Simulation summary

- barium magnesium niobium oxide in P63/mmc: G₀W₀@r²SCAN (with r²SCAN's spin-orbit coupling added) minimum vertical band gap from one-shot GW with spin-orbit coupling 5.14 eV, theoretical minimum direct gap minus fundamental gap from G0W0 with spin-orbit coupling 0.00 eV
- Y3CuGeSe7 in P63: r²SCAN volume 23.5 Å3/atom